DFT results

Ga8O5(BO4)(BO3)3 in Cm, No. 8
functional: strained cells' levels (r2SCAN, without spin-orbit coupling)
conduction-band deformation potential: 6.5 eV

Y5BeS4 in I4/m, No. 87
functional: r2SCAN, from the Fermi surface
mean plasma frequency: 2.60 eV